DFT results

orthorhombic monostrontium ruthenate (Imma), nitrogen on the oxygen site (N$_\text{O}$) (5-fold site), substitution level 1/18
functional: WC
density of states N(E) averaged over approximately E$_{F}$ ± 0.4 eV: 0.459 states/eV per atom
spin polarization around the Fermi energy: -26.88 %
M$_{tot}$ per cell: 8.445 Bohr magnetons
highest spin magnetic moment among all atomic sites: 1.285 Bohr magnetons

tetragonal V$_{4}$Zn$_{5}$ (I4/mmm), indium on the zinc site (In$_\text{Zn}$) (8-fold site), doped with 20% indium
functional: WC
remark: doubtful: the average over energy may be far from the value at the Fermi level itself, and can even change the other way
density of states N(E) averaged over approximately E$_{F}$ ± 0.4 eV: 0.605 states/eV per atom

rhombohedral AuInO$_{2}$ (R-3m), neutral interstitial gold (Au$_\text{i}$), 28-site supercell
functional: r2SCAN+rVV10
density of states N(E) averaged over approximately E$_{F}$ ± 0.4 eV: 0.073 states/eV per atom

trigonal NbW$_{3}$S$_{4}$Se$_{4}$ (P3m1), neutral tungsten vacancy (V$_\text{W}$) (site 2 of 3), 36-site supercell
functional: PBE
density of states N(E) averaged over approximately E$_{F}$ ± 0.4 eV: 0.372 states/eV per atom

SnGe5Si2 (R3m), neutral Ge vacancy (site 4 of 5), 32-atom cell
functional: PBE
density of states N(E) averaged over approximately E$_{F}$ ± 0.4 eV: 0.192 states/eV per atom

WVS3Te (Pmn21)
functional: optB88-vdW
remark: doubtful
density of states N(E) averaged over approximately E$_{F}$ ± 0.4 eV: 0.483 states/eV per atom

trigonal Ge$_{3}$C (P3m1), neutral germanium-on-carbon antisite defect (Ge$_\text{C}$) (site 1 of 2), 32-site supercell
functional: PBEsol
density of states N(E) averaged over approximately E$_{F}$ ± 0.4 eV: 0.147 states/eV per atom

rhombohedral Li$_{2}$Si (R-3m), zinc on the lithium site (Zn$_\text{Li}$) (11-fold site), substitution level 1/16
functional: PBEsol
density of states N(E) averaged over approximately E$_{F}$ ± 0.4 eV: 0.197 states/eV per atom

Nb$_{4}$C$_{3}$Si MAX phase, antimony on the silicon site (Sb$_\text{Si}$), doped with 16.7% antimony
functional: PBEsol
density of states N(E) averaged over approximately E$_{F}$ ± 0.4 eV: 0.428 states/eV per atom

tetragonal MgRuSn$_{4}$ (I4/mcm), zinc on the magnesium site (Zn$_\text{Mg}$), substitution level 1/4
functional: r2SCAN
remark: doubtful
density of states N(E) averaged over approximately E$_{F}$ ± 0.4 eV: 0.200 states/eV per atom

hexagonal Zr$_{2}$CN (P-6m2), phosphorus on the nitrogen site (P$_\text{N}$), substitution level 1/8
functional: PBEsol
density of states N(E) averaged over approximately E$_{F}$ ± 0.4 eV: 0.293 states/eV per atom

romarchite (stannous oxide), at a (001) biaxial strain of +1.2%
functional: rev-vdW-DF2
density of states N(E) averaged over approximately E$_{F}$ ± 0.4 eV: 0.030 states/eV per atom

W2GeSi3 (Amm2)
functional: LAK
density of states N(E) averaged over approximately E$_{F}$ ± 0.4 eV: 0.116 states/eV per atom

Nb$_{2}$SC MAX phase, boron on the carbon site (B$_\text{C}$), substitution level 1/8
functional: PBEsol
density of states N(E) averaged over approximately E$_{F}$ ± 0.4 eV: 0.421 states/eV per atom

rhombohedral AlBNSb (R3m)
functional: PBEsol
density of states N(E) averaged over approximately E$_{F}$ ± 0.4 eV: 0.156 states/eV per atom

MgCu$_{2}$ Laves phase, neutral oxygen at an interstitial site (O$_\text{i}$), 24-site supercell
functional: vdW-DF2
density of states N(E) averaged over approximately E$_{F}$ ± 0.4 eV: 0.325 states/eV per atom

Pd5InP (P4/mmm), As substituting for P, 25% As
functional: LDA
density of states N(E) averaged over approximately E$_{F}$ ± 0.4 eV: 0.223 states/eV per atom

monoclinic ordered Hf$_{0.5}$Ti$_{0.5}$Si$_{2}$ (P2/c), neutral titanium vacancy (V$_\text{Ti}$), 24-site supercell
functional: r2SCAN+rVV10
density of states N(E) averaged over approximately E$_{F}$ ± 0.4 eV: 0.397 states/eV per atom

orthorhombic Co$_{4}$Pt$_{3}$Pd (Cmmm), nickel on the platinum site (Ni$_\text{Pt}$) (next to 8 Co, 2 Pd and 2 Pt), doped with 16.7% nickel
functional: PBEsol
density of states N(E) averaged over approximately E$_{F}$ ± 0.4 eV: 1.194 states/eV per atom
spin polarization around the Fermi energy: -62.77 %
M$_{tot}$ per cell: 17.91 Bohr magnetons
highest spin magnetic moment among all atomic sites: 1.825 Bohr magnetons

AgCu4Al5 (Cm), neutral Ag-on-Cu antisite (next to 2 Ag, 7 Al and 3 Cu), 30-atom cell
functional: PBEsol
density of states N(E) averaged over approximately E$_{F}$ ± 0.4 eV: 0.202 states/eV per atom

pyrite iridium dioxide
functional: r2SCAN
remark: doubtful
density of states N(E) averaged over approximately E$_{F}$ ± 0.4 eV: 0.606 states/eV per atom

monoclinic ordered InSbSe$_{0.5}$Te$_{2.5}$ (Cm), bismuth on the tellurium site (Bi$_\text{Te}$) (site 4 of 5), doped with 20% bismuth
functional: PBEsol+D3(BJ)
density of states N(E) averaged over approximately E$_{F}$ ± 0.4 eV: 0.370 states/eV per atom

MgCNi3 (Pm-3m), P substituting for C, 1 in 8
functional: PBE
density of states N(E) averaged over approximately E$_{F}$ ± 0.4 eV: 0.585 states/eV per atom

hexagonal WTiS$_{2}$Te$_{2}$ (P-6m2)
functional: r2SCAN+rVV10
density of states N(E) averaged over approximately E$_{F}$ ± 0.4 eV: 0.407 states/eV per atom
spin polarization around the Fermi energy: 16.73 %
highest spin magnetic moment among all atomic sites: 0.688 Bohr magnetons